{"compound": "Y3NbO7", "space_group": "C222_1", "system": "neutral missing Nb atom, 44-atom cell, μ_i = μ_i(pure element)", "method": "r2SCAN+D3(BJ)-ATM", "remark": "doubtful: it includes the strain energy of another functional's geometry", "formation energy E_f [eV]": 16.79}
{"compound": "MgNbPt2", "space_group": "P4/mmm", "system": "neutral Nb on the Mg site, 32-atom cell, μ_i = μ_i(pure element)", "method": "r2SCAN meta-GGA", "formation energy E_f [eV]": 1.62}